Relaxed structures from a DFT study of these cases:
- an O vacancy with added 2 H near the interface of amorphous Al2O3 on ZnO(11-20)
- an O vacancy near the interface of amorphous Al2O3 on ZnO(11-20)

They can include metastable forms and reference structures, such as a clean host or a free molecule. Learned potentials proposed many of the starting structures, and made any amorphous part.

A periodic cell (Al50H2O138Zn64, charge +2), relaxed in r2SCAN:
254
Lattice="11.2082 0 0 0 10.4233 0 0 0 24.4161" pbc="T T T"
Zn 7.513 2.722 0.255
O 3.893 7.187 0.515
O 9.657 1.797 0.557
Zn 3.796 5.186 0.605
O 7.535 10.089 0.603
Zn 9.529 10.259 0.594
O 7.523 4.635 0.671
O 3.76 2.124 0.835
Zn 1.837 2.645 0.77
O 1.83 4.639 0.756
Zn 1.956 7.95 0.795
Zn 7.599 7.982 0.848
O 1.967 9.855 0.784
O 9.43 7.32 0.854
Zn 3.71 0.116 0.955
Zn 9.262 5.294 0.972
O 6.698 2.113 2.18
Zn 10.32 2.555 2.25
Zn 6.609 5.223 2.235
Zn 1.009 0.008 2.345
Zn 6.697 0.161 2.317
O 4.698 4.675 2.271
Zn 4.788 7.828 2.258
O 4.848 9.82 2.341
O 10.356 9.81 2.336
O 1.013 1.996 2.368
Zn 4.855 2.71 2.399
O 10.382 4.551 2.373
O 1.092 7.206 2.438
O 6.64 7.219 2.352
Zn 10.453 7.855 2.44
Zn 1.011 5.253 2.481
Zn 7.591 2.646 3.846
O 3.88 1.984 3.945
O 9.451 1.988 3.922
O 7.557 4.616 3.903
O 3.877 7.221 3.906
Zn 7.594 7.824 3.947
O 7.589 9.81 3.897
Zn 3.879 -0.001 3.969
Zn 9.455 0.011 3.959
Zn 2 2.587 3.971
O 2 4.566 4.008
Zn 3.849 5.244 3.952
Zn 9.431 5.189 4
O 9.457 7.171 3.995
Zn 2.018 7.857 4.029
O 2.003 9.827 3.976
O 6.686 1.976 5.502
Zn 10.409 2.581 5.535
Zn 6.659 5.195 5.534
Zn 4.805 7.806 5.543
Zn 6.68 10.421 5.528
O 1.072 1.964 5.599
Zn 4.815 2.597 5.564
O 4.788 4.577 5.562
O 10.405 4.559 5.591
Zn 1.064 5.185 5.625
O 1.075 7.166 5.624
O 6.663 7.173 5.558
Zn 10.416 7.796 5.584
O 4.816 9.783 5.577
O 10.406 9.775 5.569
Zn 1.064 10.411 5.592
Zn 7.637 2.568 7.112
O 7.614 4.545 7.145
Zn 7.62 7.785 7.128
O 7.621 9.759 7.146
O 3.895 1.944 7.186
O 9.502 1.934 7.181
Zn 2.023 2.567 7.208
O 2.011 4.543 7.233
Zn 3.873 5.175 7.195
Zn 9.486 5.162 7.218
O 9.481 7.146 7.208
O 3.893 7.155 7.178
Zn 2.03 7.78 7.221
O 2.017 9.757 7.2
Zn 3.882 10.389 7.19
Zn 9.491 10.38 7.2
Zn 6.666 5.137 8.742
Zn 6.684 10.39 8.742
O 6.726 1.936 8.767
Zn 10.456 2.53 8.781
Zn 4.849 2.557 8.783
O 4.798 4.538 8.838
O 10.43 4.506 8.833
O 6.676 7.122 8.774
Zn 4.809 7.772 8.791
Zn 10.502 7.76 8.755
O 4.826 9.748 8.82
O 10.437 9.733 8.827
Zn 1.094 10.385 8.81
O 1.125 1.938 8.867
Zn 1.096 5.121 8.867
O 1.129 7.108 8.861
Zn 7.815 7.765 10.146
Zn 7.695 2.55 10.342
O 7.679 9.676 10.319
O 3.968 1.913 10.42
O 9.557 1.869 10.437
O 7.61 4.536 10.358
O 3.91 7.121 10.434
O 9.573 7.063 10.373
O 2.006 9.718 10.414
Zn 3.872 10.354 10.424
Zn 2.097 2.527 10.477
O 2.013 4.52 10.513
Zn 3.887 5.13 10.468
Zn 9.508 5.063 10.471
Zn 2.043 7.753 10.455
Zn 9.557 10.311 10.487
O 6.755 1.784 11.976
Zn 10.635 2.388 11.991
Zn 6.783 5.165 12.031
H 6.425 6.932 12.023
Zn 4.864 7.678 12.041
Zn 6.777 10.187 11.96
Zn 4.865 2.513 12.061
O 10.456 4.35 12.089
Zn 10.4 7.6 12.058
O 4.889 9.697 12.057
Zn 1.102 10.255 12.114
O 1.301 1.797 12.163
O 4.863 4.527 12.161
Zn 1.101 5.078 12.198
O 1.144 7.137 12.22
O 10.409 9.609 12.17
O 8.968 6.434 13.05
O 7.9 4.08 13.164
O 2.548 9.398 13.189
O 7.885 9.305 13.313
O 9.266 1.517 13.413
O 3.734 1.619 13.407
Al 7.689 2.382 13.373
O 3.715 6.815 13.442
O 2.4 4.231 13.462
Al 9.557 4.801 13.638
Al 2.2 7.738 13.561
Al 3.99 10.32 13.564
Al 3.97 5.047 13.685
Al 2.164 2.416 13.801
Al 9.564 10.016 13.854
Al 8.254 7.713 13.986
O 0.518 2.902 14.34
O 0.087 5.594 14.363
O 11.099 0.261 14.583
O 9.851 8.28 14.591
O 6.663 1.885 14.734
O 5.337 9.82 14.687
Al 10.366 1.95 14.839
O 4.879 4.269 14.967
O 9.477 3.702 15.103
O 1.293 8.108 15.096
Al 1.268 4.391 15.233
Al 11.036 7.119 15.183
H 5.171 8.947 15.165
Al 6.836 0.218 15.398
O 8.591 0.001 15.529
O 7.512 7.23 15.485
O 2.52 0.299 15.617
O 2.481 2.941 15.726
Al 1.015 9.862 15.675
O 2.73 5.546 15.759
Al 6.074 3.172 15.883
O 4.953 7.773 16.286
O 6.904 4.766 16.394
Al 3.659 4.102 16.453
O 10.203 1.823 16.618
Al 6.186 6.399 16.57
O 10.267 6.651 16.694
Al 3.171 1.453 16.817
Al 10.063 3.578 16.766
Al 8.689 7.402 16.839
O 4.651 2.592 16.871
O 0.41 4.412 16.877
Al 3.421 6.777 16.969
Al 9.507 0.173 17.09
O 6.367 10.34 17.063
O 11.158 9.735 17.174
O 7.236 2.508 17.254
O 4.689 5.507 17.452
Al 5.036 9.12 17.705
O 1.761 6.871 17.758
O 8.857 8.854 17.815
O 3.932 0.047 17.859
Al 7.491 4.124 17.905
Al 0.252 5.937 18.007
O 7.305 6.882 17.951
O 9.228 4.367 18.14
Al 7 1.111 18.273
O 2.107 1.552 18.357
O 2.937 4.032 18.382
O 3.936 7.867 18.451
O 8.693 0.747 18.626
Al 11.089 9.026 18.836
Al 1.41 3.062 19.003
Al 4.54 4.526 18.983
Al 7.617 8.315 19.003
O 10.694 7.283 19.145
Al 2.811 0.159 19.201
O 6.278 4.102 19.198
Al 2.401 7.701 19.191
O 6.133 9.229 19.228
O 1.629 9.259 19.301
O 10.928 2.43 19.405
O 0.544 4.77 19.423
Al 10.02 3.965 19.772
O 6.29 1.486 19.954
Al 9.708 1.284 20.079
O 10.4 9.962 20.176
O 8.646 2.816 20.252
O 2.143 6.706 20.528
Al 6.978 3.126 20.573
O 8.159 7.795 20.561
Al 5.675 10.328 20.556
O 4.09 4.82 20.663
Al 2.203 4.901 20.736
Al 9.79 6.992 20.678
O 3.877 10.345 20.677
O 1.926 3.091 20.764
O 9.514 5.25 20.915
O 6.812 4.434 21.767
O 11.009 7.685 21.789
O 10.094 1.195 21.942
O 6.631 9.686 21.884
O 1.353 0.235 21.999
Al 5.205 5.129 22.04
Al 10.858 9.959 21.955
Al 1.659 2.043 22.141
O 5.405 6.888 22.127
Al 1.553 7.157 22.198
Al 7.068 7.812 22.167
O 1.757 5.316 22.394
Al 3.09 10.161 22.374
Al 8.635 4.974 22.53
O 2.883 8.324 22.559
O 3.28 1.62 22.715
O 8.453 6.809 22.793
O 8.723 3.3 23.035
Al 10.086 2.305 23.331
O 0.645 2.836 23.409
O 4.545 4.214 23.432
Al 4.537 7.959 23.425
O 10.139 9.267 23.448
O 6.1 1.613 23.614
O 10.246 5.327 23.617
Al 10.184 7.41 23.585
O 4.487 9.847 23.582
Al 6.33 10.198 23.639
Al 4.532 2.439 23.665
Al 0.781 5.099 23.807
O 6.347 8.262 23.835
O 0.82 7.015 23.946

A periodic cell (Al50H2O138Zn64, charge +1, net moment 1 μB), relaxed in r2SCAN:
254
Lattice="11.2082 0 0 0 10.4233 0 0 0 24.4161" pbc="T T T"
Zn 7.523 2.67 0.289
O 3.923 7.174 0.516
O 9.655 1.758 0.6
Zn 3.818 5.176 0.616
O 7.557 10.069 0.594
Zn 9.548 10.219 0.592
Zn 1.857 2.633 0.802
O 1.863 4.63 0.763
O 7.566 4.572 0.782
Zn 1.976 7.93 0.767
Zn 7.637 7.947 0.81
O 1.981 9.83 0.815
Zn 3.728 0.089 0.93
O 3.774 2.097 0.854
Zn 9.313 5.257 0.938
O 9.465 7.286 0.852
O 6.71 2.091 2.209
Zn 4.811 7.826 2.238
Zn 6.716 0.138 2.299
Zn 10.337 2.544 2.265
O 4.724 4.667 2.288
Zn 6.619 5.229 2.281
O 6.669 7.215 2.341
O 4.865 9.813 2.334
O 10.372 9.793 2.346
O 1.026 1.984 2.397
Zn 4.87 2.699 2.401
O 10.406 4.54 2.382
O 1.117 7.201 2.432
Zn 10.479 7.838 2.428
Zn 1.022 10.421 2.359
Zn 1.034 5.25 2.469
O 9.465 1.989 3.938
Zn 7.605 2.642 3.86
O 7.578 4.619 3.928
O 3.901 7.225 3.889
Zn 7.62 7.834 3.933
O 7.607 9.813 3.896
Zn 3.896 0.006 3.951
Zn 9.472 0.013 3.961
O 3.896 1.988 3.952
Zn 2.018 2.592 3.986
O 2.018 4.572 4.008
Zn 9.456 5.191 3.996
Zn 3.862 5.251 3.954
O 9.477 7.172 3.989
Zn 2.042 7.861 4.018
O 2.022 9.829 3.985
Zn 6.698 0.015 5.527
O 6.705 1.993 5.518
Zn 10.426 2.59 5.548
O 6.685 7.187 5.539
Zn 4.824 7.82 5.524
Zn 1.08 -0.001 5.597
O 1.087 1.974 5.607
Zn 4.834 2.612 5.566
O 4.814 4.592 5.552
O 10.422 4.569 5.591
Zn 1.08 5.198 5.622
Zn 6.682 5.211 5.56
O 1.093 7.177 5.608
Zn 10.44 7.811 5.574
O 4.839 9.794 5.553
O 10.422 9.788 5.571
Zn 7.657 2.579 7.137
O 3.889 7.17 7.136
Zn 7.656 7.822 7.107
O 7.645 9.791 7.133
O 3.909 1.96 7.175
O 9.522 1.952 7.186
Zn 2.037 2.582 7.22
O 2.024 4.559 7.224
O 7.638 4.558 7.154
Zn 3.885 5.194 7.182
Zn 9.508 5.178 7.223
O 9.504 7.159 7.181
Zn 2.025 7.793 7.225
O 2.03 9.77 7.197
Zn 3.895 10.405 7.162
Zn 9.516 10.399 7.215
O 6.705 7.148 8.683
Zn 4.841 7.787 8.737
O 6.757 1.965 8.788
Zn 10.459 2.541 8.808
Zn 4.882 2.576 8.767
O 10.429 4.521 8.838
O 4.844 4.553 8.782
Zn 6.71 5.174 8.77
O 1.099 7.123 8.843
Zn 10.459 7.775 8.776
O 10.45 9.748 8.831
O 4.862 9.762 8.755
Zn 1.101 10.396 8.815
Zn 6.723 10.411 8.765
O 1.133 1.951 8.86
Zn 1.098 5.136 8.864
O 3.897 7.11 10.33
Zn 7.676 7.774 10.264
O 7.703 9.72 10.314
O 3.992 1.942 10.39
O 9.555 1.862 10.435
Zn 7.697 2.576 10.403
O 7.603 4.58 10.404
Zn 3.928 5.126 10.418
O 9.506 7.091 10.357
Zn 2.045 7.754 10.432
O 2.038 9.718 10.388
Zn 3.891 10.384 10.351
Zn 2.119 2.541 10.472
O 2.053 4.531 10.469
Zn 9.514 5.087 10.496
Zn 9.571 10.291 10.527
H 6.429 7.224 11.277
Zn 4.858 7.724 11.926
O 4.92 9.696 11.897
O 6.783 1.782 12.024
Zn 10.648 2.352 11.982
O 10.551 4.325 12.037
Zn 10.43 7.603 12.014
Zn 6.812 10.168 12.046
O 1.315 1.777 12.125
Zn 4.905 2.514 12.056
O 4.941 4.542 12.067
Zn 1.183 10.232 12.133
Zn 1.175 5.086 12.192
Zn 6.844 5.228 12.16
O 1.193 7.153 12.207
O 10.496 9.584 12.182
O 8.05 4.052 13.078
O 9.19 6.426 13.089
O 8.037 9.136 13.149
O 2.657 9.416 13.19
H 6.64 6.548 13.296
O 3.766 6.799 13.318
O 9.292 1.468 13.413
O 3.75 1.6 13.35
Al 7.748 2.389 13.408
O 2.488 4.175 13.365
Al 2.285 7.76 13.54
Al 4.16 10.31 13.485
Al 9.686 4.764 13.607
Al 4.031 5.039 13.574
Al 2.201 2.398 13.733
Al 8.048 7.522 13.854
Al 9.559 9.925 13.863
O 0.578 2.849 14.337
O 0.192 5.519 14.327
O 5.542 9.974 14.442
O 11.072 0.208 14.6
Al 10.402 1.919 14.827
O 6.806 1.978 14.827
O 4.935 4.215 14.836
O 9.832 8.224 14.76
O 1.328 8.116 15.046
O 9.525 3.682 15.062
Al 11.142 7.041 15.13
Al 1.284 4.333 15.288
Al 6.779 0.246 15.398
O 7.575 7.343 15.545
O 8.546 10.314 15.526
O 2.422 0.369 15.709
O 2.751 5.559 15.677
Al 0.995 9.848 15.7
O 2.521 2.99 15.752
Al 6.173 3.215 15.947
Al 3.793 4.152 16.235
O 6.873 4.853 16.279
O 4.978 7.708 16.346
Al 9.039 7.835 16.398
Al 6.295 6.511 16.513
O 10.143 1.809 16.591
O 10.359 6.681 16.66
Al 9.967 3.569 16.775
Al 3.167 1.506 16.851
O 4.657 2.679 16.912
O 0.359 4.367 16.861
Al 3.446 6.745 16.985
O 6.338 0.059 17.084
Al 9.448 0.207 17.095
O 11.066 9.7 17.179
O 7.279 2.734 17.356
O 4.551 5.369 17.464
Al 5.023 9.123 17.638
O 1.746 6.809 17.73
O 3.93 0.068 17.849
O 8.748 8.789 17.81
Al 7.422 4.552 17.943
Al 0.21 5.901 17.992
O 9.196 4.424 18.148
O 7.166 6.546 18.104
Al 7.014 1.257 18.243
O 2.141 1.609 18.421
O 3.873 7.898 18.425
O 8.676 0.761 18.622
O 2.772 4.16 18.876
Al 7.564 8.066 18.936
Al 11.068 9.032 18.861
Al 4.496 4.494 19.041
Al 1.322 3.049 19.117
O 10.706 7.298 19.14
Al 2.818 0.148 19.189
O 6.243 4.14 19.243
Al 2.348 7.668 19.154
O 6.13 9.099 19.166
O 1.608 9.259 19.288
O 10.861 2.385 19.378
O 0.389 4.746 19.41
Al 9.965 3.95 19.749
O 6.281 1.467 19.933
Al 9.673 1.268 20.099
O 10.375 9.955 20.209
O 8.635 2.787 20.329
Al 6.955 3.124 20.537
O 2.164 6.655 20.497
O 8.159 7.729 20.549
Al 5.708 10.255 20.461
Al 9.809 6.958 20.646
Al 2.316 4.818 20.676
O 3.899 10.312 20.658
O 4.18 4.747 20.787
O 1.765 3.047 20.885
O 9.473 5.233 20.915
O 6.865 4.389 21.811
O 11.018 7.623 21.789
O 6.63 9.653 21.85
O 1.367 0.176 22.045
O 10.12 1.188 21.991
Al 10.864 9.943 21.973
Al 5.271 5.092 22.109
Al 7.093 7.784 22.141
Al 1.639 1.981 22.221
O 5.445 6.851 22.155
Al 1.593 7.097 22.155
Al 3.123 10.122 22.341
O 1.826 5.277 22.375
Al 8.627 4.946 22.498
O 2.915 8.283 22.544
O 3.292 1.587 22.734
O 8.445 6.771 22.834
O 8.752 3.31 23.133
Al 10.104 2.285 23.383
Al 4.561 7.932 23.41
O 0.661 2.787 23.511
O 4.622 4.182 23.512
O 10.153 9.224 23.453
O 6.117 1.58 23.643
O 10.293 5.31 23.607
Al 10.217 7.36 23.563
O 4.501 9.819 23.578
Al 6.347 10.169 23.611
Al 4.548 2.406 23.679
Al 0.838 5.074 23.779
O 6.371 8.258 23.826
O 0.863 6.985 23.929

A periodic cell (Al50H2O138Zn64, charge +1, net moment 1 μB), relaxed in r2SCAN:
254
Lattice="11.2082 0 0 0 10.4233 0 0 0 24.4161" pbc="T T T"
Zn 7.519 2.709 0.262
O 3.923 7.171 0.522
O 9.684 1.748 0.588
Zn 3.815 5.174 0.626
O 7.564 10.07 0.594
Zn 9.557 10.214 0.59
O 7.546 4.623 0.686
Zn 1.865 2.629 0.806
O 1.862 4.619 0.759
O 9.472 7.283 0.848
Zn 1.975 7.92 0.772
Zn 7.643 7.949 0.828
O 1.982 9.825 0.79
Zn 3.726 0.084 0.95
O 3.779 2.09 0.86
Zn 9.302 5.257 0.951
O 6.724 2.102 2.181
Zn 6.635 5.219 2.244
Zn 6.726 0.147 2.301
Zn 10.344 2.535 2.258
O 4.727 4.663 2.287
O 6.674 7.214 2.344
Zn 4.821 7.819 2.252
O 4.876 9.81 2.335
O 10.38 9.783 2.34
Zn 1.028 10.41 2.348
O 1.034 1.974 2.394
Zn 4.883 2.7 2.404
O 10.407 4.53 2.375
O 1.123 7.191 2.434
Zn 10.483 7.83 2.433
Zn 1.033 5.241 2.47
Zn 7.615 2.643 3.845
O 3.904 1.98 3.947
O 9.472 1.979 3.93
O 7.583 4.612 3.91
O 3.907 7.219 3.899
Zn 7.625 7.824 3.938
O 7.614 9.808 3.887
Zn 9.479 0.004 3.955
Zn 2.026 2.584 3.983
O 2.022 4.563 4.006
Zn 3.87 5.244 3.954
Zn 9.456 5.183 3.997
O 9.485 7.163 3.992
Zn 2.047 7.851 4.023
O 2.029 9.82 3.976
Zn 3.903 10.42 3.955
Zn 6.705 0.004 5.517
O 6.71 1.981 5.499
Zn 10.432 2.583 5.538
Zn 6.686 5.203 5.54
O 6.692 7.179 5.546
Zn 4.833 7.809 5.538
O 1.093 1.965 5.603
Zn 4.841 2.604 5.561
O 4.815 4.582 5.556
O 10.429 4.56 5.591
Zn 1.085 5.19 5.622
O 1.105 7.169 5.618
Zn 10.448 7.8 5.577
O 4.844 9.784 5.556
O 10.431 9.778 5.564
Zn 1.087 10.412 5.589
Zn 7.661 2.579 7.111
O 7.641 4.554 7.144
Zn 7.661 7.803 7.113
O 7.65 9.776 7.125
O 3.91 1.95 7.169
O 9.524 1.944 7.178
Zn 2.041 2.574 7.213
O 2.028 4.551 7.232
Zn 3.89 5.187 7.181
Zn 9.509 5.174 7.219
O 3.909 7.163 7.164
O 9.517 7.154 7.193
Zn 2.046 7.786 7.227
O 2.037 9.763 7.193
Zn 3.901 10.395 7.162
Zn 9.518 10.391 7.2
O 6.719 7.139 8.725
Zn 6.714 10.408 8.733
O 6.746 1.958 8.758
Zn 10.468 2.546 8.787
Zn 4.873 2.569 8.761
O 4.833 4.547 8.8
O 10.433 4.523 8.842
Zn 6.704 5.159 8.751
Zn 4.851 7.776 8.774
Zn 10.502 7.771 8.768
O 10.46 9.744 8.816
O 4.86 9.75 8.764
Zn 1.111 10.391 8.808
O 1.136 1.947 8.86
Zn 1.1 5.132 8.864
O 1.139 7.117 8.86
Zn 7.762 7.814 10.207
O 7.713 9.75 10.294
O 3.974 1.921 10.378
O 9.57 1.878 10.426
Zn 7.705 2.54 10.357
O 7.612 4.543 10.378
Zn 3.901 5.126 10.416
O 3.94 7.11 10.405
O 9.554 7.092 10.363
O 2.033 9.711 10.393
Zn 3.888 10.361 10.356
Zn 2.107 2.535 10.475
O 2.03 4.529 10.497
Zn 9.511 5.094 10.491
Zn 2.066 7.747 10.459
Zn 9.59 10.313 10.496
H 6.593 7.426 11.437
O 4.896 9.688 11.927
O 6.77 1.772 11.989
Zn 10.642 2.377 11.985
Zn 4.878 2.463 12.039
Zn 4.854 7.711 12.033
Zn 6.79 10.153 12.004
O 1.306 1.794 12.143
O 10.502 4.344 12.075
O 4.878 4.489 12.081
Zn 6.8 5.068 12.089
Zn 10.407 7.612 12.053
O 10.484 9.617 12.147
Zn 1.173 10.243 12.123
Zn 1.131 5.095 12.199
O 1.164 7.155 12.223
H 6.298 6.632 12.741
O 9.002 6.396 13.034
O 7.98 4.03 13.144
O 8.005 9.207 13.178
O 2.62 9.408 13.207
O 9.293 1.491 13.399
O 3.731 1.604 13.368
Al 7.718 2.35 13.388
O 2.432 4.204 13.429
O 3.708 6.785 13.371
Al 4.12 10.306 13.518
Al 9.61 4.783 13.633
Al 4 5.032 13.584
Al 2.232 7.757 13.572
Al 2.177 2.393 13.77
Al 9.584 9.976 13.831
Al 8.277 7.67 13.976
O 0.55 2.871 14.353
O 0.122 5.578 14.359
O 5.485 9.941 14.483
O 11.093 0.235 14.585
O 9.888 8.242 14.568
O 6.74 1.939 14.783
Al 10.381 1.924 14.833
O 4.933 4.263 14.872
O 9.51 3.689 15.097
O 1.316 8.115 15.103
Al 1.278 4.373 15.247
Al 11.07 7.103 15.188
Al 6.784 0.201 15.365
O 7.559 7.195 15.491
O 8.559 10.364 15.488
O 2.439 0.383 15.68
O 2.518 2.994 15.741
O 2.739 5.567 15.728
Al 1.003 9.865 15.696
Al 6.116 3.164 15.908
Al 3.764 4.165 16.265
O 4.956 7.689 16.337
O 6.873 4.766 16.398
Al 6.206 6.418 16.547
O 10.165 1.789 16.604
O 10.285 6.628 16.691
Al 3.153 1.51 16.844
Al 10.059 3.547 16.77
Al 8.709 7.365 16.849
O 4.633 2.7 16.93
O 0.407 4.386 16.865
Al 3.429 6.768 16.989
Al 9.463 0.136 17.063
O 6.35 10.363 17.055
O 11.126 9.717 17.179
O 7.219 2.523 17.298
O 4.607 5.416 17.473
Al 5.016 9.121 17.614
O 3.929 0.074 17.845
O 1.744 6.842 17.751
O 8.832 8.826 17.813
Al 7.466 4.152 17.92
Al 0.242 5.898 18.013
O 7.327 6.819 17.963
O 9.199 4.333 18.13
Al 6.99 1.098 18.273
O 2.142 1.616 18.413
O 3.895 7.903 18.442
O 8.679 0.715 18.625
O 2.8 4.175 18.843
Al 11.068 9.019 18.84
Al 4.529 4.485 19.031
Al 7.597 8.275 19
Al 1.338 3.055 19.117
O 10.684 7.278 19.141
Al 2.812 0.153 19.19
O 6.283 4.106 19.229
Al 2.37 7.683 19.182
O 6.118 9.196 19.197
O 1.611 9.259 19.302
O 10.882 2.376 19.403
O 0.391 4.734 19.406
Al 9.974 3.933 19.765
O 6.271 1.464 19.956
Al 9.683 1.246 20.091
O 10.381 9.932 20.203
O 8.627 2.769 20.288
O 2.182 6.645 20.502
Al 5.667 10.289 20.529
Al 6.961 3.102 20.58
O 8.159 7.769 20.563
Al 2.357 4.817 20.688
Al 9.795 6.952 20.669
O 3.871 10.325 20.676
O 4.218 4.744 20.771
O 1.814 3.05 20.87
O 9.46 5.222 20.91
O 6.864 4.388 21.815
O 11.03 7.612 21.784
O 6.626 9.66 21.87
O 1.36 0.185 22.047
O 10.117 1.173 21.974
Al 10.867 9.933 21.969
Al 5.279 5.093 22.124
Al 1.646 1.99 22.214
O 5.447 6.854 22.16
Al 1.596 7.086 22.168
Al 7.094 7.789 22.168
O 1.841 5.265 22.376
Al 3.104 10.121 22.371
Al 8.64 4.939 22.531
O 2.913 8.279 22.546
O 3.286 1.586 22.746
O 8.465 6.778 22.811
O 8.754 3.28 23.092
Al 10.105 2.272 23.37
Al 4.561 7.932 23.423
O 10.16 9.215 23.447
O 0.658 2.811 23.484
O 4.609 4.179 23.507
O 6.114 1.583 23.625
O 10.289 5.301 23.597
Al 10.226 7.353 23.568
O 4.501 9.817 23.583
Al 6.348 10.172 23.632
Al 4.545 2.404 23.687
Al 0.833 5.04 23.77
O 6.373 8.254 23.838
O 0.866 6.966 23.928
